DFT-r2SCAN run on Hg7STe6 in I-4m2 finished: calculated band gap = 0.00 eV
DFT-r2SCAN run on BaSr4La in Amm2 finished: volume = 53.4 Å³ per atom
PET-OMat-S+D3(BJ) (machine-learned potential) run on KNaSr2Cl6 in R3, +2.25% strain along [11-20], no Poisson relaxation finished: energy relative to the unstrained cell = 1.678 meV/atom, uniaxial stress, positive in tension = 0.775 GPa
DFT-PBEsol run on MgVN2 in R-3m, spins ferromagnetic finished: net magnetic moment = 0.07 μB per atom